First-principles data

* hexagonal BaCaNi4Ge2 in P-6m2, (11-20) slab, film thickness 8.1 Å: r2SCAN (remark: doubtful) D(E) averaged from about 0.2 eV below to about 0.2 eV above EF 0.762 states/eV per atom
* monoclinic RuInO4 in P2/c, (010) slab, film thickness 11.4 Å: PBEsol (remark: not the ground state; doubtful: two programs disagree under PBEsol) D(E) averaged from about 0.2 eV below to about 0.2 eV above EF 0.618 states/eV per atom, maximum local spin moment 1.093 μB
* Sr2AgAl in P21/m, (010) surface, 9.3 Å film: TM D(E) averaged from about 0.2 eV below to about 0.2 eV above EF 0.807 states/eV per atom
* monoclinic Y3BiTe2 in C2/m, (010) slab, film thickness 13.0 Å: MS-B86bl D(E) averaged from about 0.2 eV below to about 0.2 eV above EF 0.603 states/eV per atom
* trigonal IrCu3Al6 in P3m1, (11-20) slab, film thickness 4.1 Å: r2SCAN D(E) averaged from about 0.2 eV below to about 0.2 eV above EF 0.463 states/eV per atom
* VMo2B2 in P4/mbm, (101) surface, 6.9 Å film: r2SCAN D(E) averaged from about 0.2 eV below to about 0.2 eV above EF 0.548 states/eV per atom
* LaCo2 in P6/mmm, (11-20) surface, 7.8 Å film: HISS (remark: doubtful: the cells may be in different spin or electronic states, so their differences needn't come from the stated change) D(E) averaged from about 0.2 eV below to about 0.2 eV above EF 0.443 states/eV per atom, spin polarization P close to the Fermi level 12.85 %, maximum local spin moment 1.943 μB
* hexagonal Ca3Pd2In3Ge in P-62m, (10-10) slab, film thickness 19.7 Å: PBEsol D(E) averaged from about 0.2 eV below to about 0.2 eV above EF 0.372 states/eV per atom
* orthorhombic La3Pd3Ge in Imm2, (010) slab, film thickness 6.5 Å: r2SCAN+SOC D(E) averaged from about 0.2 eV below to about 0.2 eV above EF 0.644 states/eV per atom
* ScZr2In3 in Cmmm, (100) surface, 8.8 Å film: MS0 D(E) averaged from about 0.2 eV below to about 0.2 eV above EF 0.873 states/eV per atom
* tetragonal Ba2Y2Bi2S in I4/mmm, (100) slab, film thickness 7.7 Å: PBEsol D(E) averaged from about 0.2 eV below to about 0.2 eV above EF 0.866 states/eV per atom
* Ir5Pt in Cmmm, (010) surface, 11.6 Å film: HSEsol (remark: doubtful) D(E) averaged from about 0.2 eV below to about 0.2 eV above EF 0.960 states/eV per atom